DFT results

crystal, case, method, remark, IR intensity per cell with the field normal to the surface [km/mol]
amorphous SiO2 with 4.1 OH per nm², "band of the skeletal bend at CH bonded to two C and Ru (mixed with the bend of CH bonded to two C and Ru; skeletal bend at Ru bonded to five C and two O; one mode per cell) at the reacting site before the step O-H* + O-Ru(C5H5)* → (O)2Ru* + CpH (earlier: RuCp2 binds at O-H and loses Cp as CpH), 1.5 nm² cell", PBEsol, "not checked against measurements; one small patch, and a learned potential made the glass", 0.4